Simulation summary

Q: What does rev-vdW-DF2 give for the band of the Si-O stretch of OH bonded to Si (the lower in wavenumber of 2 such; one mode per cell) at the reacting site after the step O-SiMe3* + ZnEt2 → O-ZnEt* + SiMe3Et (earlier: SiMe3(NMe2) binds at O-H and loses NMe2 as HNMe2) on hydroxylated α-cristobalite SiO2(101) (single silanols, 4.9 OH/nm²) (1.6 nm² cell) (remark: such values missed their lab check in r2SCAN+rVV10; the product may have lower forms)?
A: The harm. freq. is 869 cm^-1.